DFT results

Crystal & Symmetry & Method & Remark & Result \\
\hline
CaAg$_2$Au$_9$ & R$\bar{3}$m & r²SCAN & - & calcium electric field gradient (V$_{zz}$) 2.38 ×10²¹ V/m²; EFG asymmetry (Ca) 0.00; absolute value of the nuclear quadrupole coupling constant of calcium 2.35 MHz; highest zero-field quadrupole resonance frequency of the Ca nuclei 0.503 MHz; silver electric field gradient (V$_{zz}$) -1.17 ×10²¹ V/m²; EFG asymmetry (Ag) 0.00 \\
Mg$_2$PtAg & Pmmm & r²SCAN & - & ratio of absorption cross-section to particle volume for a small sphere suspended in water at wavelengths of 400 to 700 nm 20 μm²/μm³; ratio of absorption cross-section to particle volume for a small sphere suspended in water at wavelengths of 700 to 1350 nm 2.6 μm²/μm³ \\
Ti$_4$Mo$_3$Pt & Pmmm & r²SCAN & - & enthalpy of formation -0.35 eV/atom \\
Ca$_4$Pt$_2$Cu & R$\bar{3}$m & r²SCAN & - & N(E$_F$) 0.39 per eV per atom \\
ZrFe$_6$Al$_6$ & Immm & r²SCAN & - & 11 component of the elastic stiffness tensor in Voigt notation 298 GPa; 12 component of the elastic stiffness tensor in Voigt notation 23.5 GPa; 13 component of the elastic stiffness tensor in Voigt notation 64.2 GPa; 22 component of the elastic stiffness tensor in Voigt notation 321 GPa; 23 component of the elastic stiffness tensor in Voigt notation 17.7 GPa; 33 component of the elastic stiffness tensor in Voigt notation 308 GPa \\
Ca$_2$Au$_6$Si$_3$ & P$\bar{6}$2m & r²SCAN & - & average net Bader charge per Ca atom 1.47 e; average net Bader charge per Au atom -0.85 e; average net Bader charge per Si atom 0.72 e \\
Ni$_4$IrSn & C2/m & r²SCAN & - & occupation n_3d per Ni atom 8.9; E$_F$-referenced center of mass of the occupied Ni 3d partial DOS -1.90 eV; occupation n_5d per Ir atom 8.1; E$_F$-referenced center of mass of the occupied Ir 5d partial DOS -3.35 eV; occupation n_5s per Sn atom 1.4; E$_F$-referenced center of mass of the occupied Sn 5s partial DOS -9.17 eV \\
Li$_4$CoMn$_3$O$_8$ & C2/m & r2SCAN+U & - & Co magnetic moment -2.55 μB \\
Ca$_5$Ga$_6$ & Cmmm & r²SCAN & - & calcium 3d density of states at the Fermi energy per eV per calcium atom 0.42; gallium 4s density of states at the Fermi energy per eV per gallium atom 0.014; gallium 4p density of states at the Fermi energy per eV per gallium atom 0.63 \\
CsCeScS$_5$ & Cmcm & HSE06 & - & calculated direct gap E$_g$^dir 1.86 eV; calculated SOC-corrected band gap 1.57 eV; calculated spin-orbit-corrected direct band-gap energy 1.75 eV \\
Ag$_2$SbSe$_2$S & Cmc2$_1$ & HSE06 & - & calculated E$_g$ 0.00 eV \\
Rb3La2PmSe6 & C2/m & r2SCAN+rVV10 & - & effective mass of electrons 0.61 m_e \\
Ti$_4$MnBe$_3$ & P4/mmm & r²SCAN & - & N(E$_F$) 0.38 per eV per atom \\
La3Mg2Zn9 & Immm & r²SCAN & metallic, and in good metals electrons carry most of the heat & K/μ 2.02; v$_l$ 4.13 km s⁻¹; speed of sound (transverse waves) 2.26 km s⁻¹; average acoustic velocity 2.52 km s⁻¹; θ$_{Debye}$ 275 K; κ$_{min}$ 0.65 W/mK \\
V$_2$ZnN & P6$_3$/mmc & r²SCAN & - & NN V–N separation 1.99 Å; NN V–Zn separation 2.72 Å \\
YPtCuGa2 & P4/nmm & r²SCAN & - & yttrium electric field gradient (V$_{zz}$) 5.73 ×10²¹ V/m²; EFG asymmetry (Y) 0.00; copper electric field gradient (V$_{zz}$) 0.36 ×10²¹ V/m²; EFG asymmetry (Cu) 0.00; absolute value of the nuclear quadrupole coupling constant of copper 1.92 MHz; highest zero-field quadrupole resonance frequency of the Cu nuclei 0.962 MHz \\
Cu$_3$Sn & Pm$\bar{3}$m & r²SCAN & - & plasma frequency 8.40 eV; Fermi velocity v$_F$ (rms) 11.7 ×10⁵ m/s; product of resistivity and mean free path 8.38 ×10⁻¹⁶ Ω m² \\
Zr2Pd3Au4 & C2/m & r²SCAN & - & shear modulus 52.8 GPa; elastic modulus (E) 144 GPa; lateral contraction ratio ν 0.36; ρ 13.9 g/cc; K 169 GPa; universal anisotropy factor A$_U$ 0.65 \\
Zr$_5$PdBi$_3$ & P6$_3$/mcm & r²SCAN & - & plasma frequency 2.87 eV; Fermi velocity v$_F$ (rms) 3.31 ×10⁵ m/s; product of resistivity and mean free path 22.1 ×10⁻¹⁶ Ω m²; minimum plasma frequency 1.89 eV; maximum Drude plasma frequency 4.18 eV; product of bulk resistivity and mean free path (ρ$_{0λ}$) along the optimal axis 10.8 ×10⁻¹⁶ Ω m² \\
Co$_6$Ga$_5$Al & Cmmm & r²SCAN & - & cobalt 3d density of states at the Fermi energy per eV per cobalt atom 0.45; gallium 4s density of states at the Fermi energy per eV per gallium atom 0.010; gallium 4p density of states at the Fermi energy per eV per gallium atom 0.11; aluminum 3p density of states at the Fermi energy per eV per aluminum atom 0.11 \\
Ba$_2$Ni$_4$InSn & P$\bar{3}$m1 & r²SCAN & - & calculated SOC-corrected band gap 0.00 eV \\
RaGa$_2$O$_4$ & P6$_3$22 & r²SCAN & - & enthalpy of formation -2.40 eV/atom \\
SrNiSn & C2/m & r²SCAN & - & plasma frequency 3.22 eV; Fermi velocity v$_F$ (rms) 4.00 ×10⁵ m/s; product of resistivity and mean free path 21.1 ×10⁻¹⁶ Ω m²; minimum plasma frequency 2.10 eV; maximum Drude plasma frequency 3.92 eV; product of bulk resistivity and mean free path (ρ$_{0λ}$) along the optimal axis 14.1 ×10⁻¹⁶ Ω m² \\
Tl$_2$NiCo$_3$F$_{12}$ & C2/m & HSE06 & - & calculated E$_g$ 1.64 eV \\
RhZn$_2$Ga & P6$_3$/mmc & r²SCAN & - & Re(ε) at 633 nm -3.3; imaginary part of the dielectric function at 633 nm 10 \\
SrCuSbOSe$_2$ & P2$_1$/m & r2SCAN + spin-orbit coupling & - & valence-band spin-splitting energy 0.00 meV; spin-splitting coefficient α$_{VB}$ 0.00 eV Å; CB spin splitting 0.00 meV; k-linear conduction-band spin-splitting coefficient 0.00 eV Å \\
La$_2$PdAu$_3$Ga$_4$ & P$\bar{4}$m2 & r²SCAN & - & ratio of absorption cross-section to particle volume for a small sphere suspended in water at wavelengths of 400 to 700 nm 24 μm²/μm³; ratio of absorption cross-section to particle volume for a small sphere suspended in water at wavelengths of 700 to 1350 nm 5.2 μm²/μm³ \\
La4FeSn8 & Pmm2 & r²SCAN & - & shear modulus 33.6 GPa; elastic modulus (E) 83.9 GPa; lateral contraction ratio ν 0.25; ρ 7.01 g/cc; K 54.1 GPa; universal anisotropy factor A$_U$ 0.57 \\
Ni$_3$PdO$_6$ & R3 & r2SCAN+U & - & shear modulus 94.5 GPa; elastic modulus (E) 246 GPa; lateral contraction ratio ν 0.30; ρ 6.48 g/cc; K 204 GPa; universal anisotropy factor A$_U$ 0.08 \\
Pd$_2$CuAl & I4/mmm & r²SCAN & - & worst-axis resistivity scaling figure of merit ρ$_0$ × λ 14.3 ×10⁻¹⁶ Ω m² \\
AgAu$_2$Sn$_8$ & C2/m & r²SCAN & - & imaginary part of the dielectric constant due to interband transitions at 0.5 eV 169; imaginary part of the dielectric constant due to interband transitions at 0.75 eV 102; imaginary part of the dielectric constant due to interband transitions at 1 eV 76; imaginary part of the dielectric constant due to interband transitions at 1.25 eV 54; imaginary part of the dielectric constant due to interband transitions at 1.5 eV 41; imaginary part of the dielectric constant due to interband transitions at 2 eV 27 \\
Ta$_2$Ni$_2$Pt & P4/mbm & r²SCAN & - & occupation n_5d per Ta atom 4.0; E$_F$-referenced center of mass of the occupied Ta 5d partial DOS -3.18 eV; occupation n_3d per Ni atom 8.7; E$_F$-referenced center of mass of the occupied Ni 3d partial DOS -2.86 eV; occupation n_5d per Pt atom 8.8; E$_F$-referenced center of mass of the occupied Pt 5d partial DOS -4.20 eV \\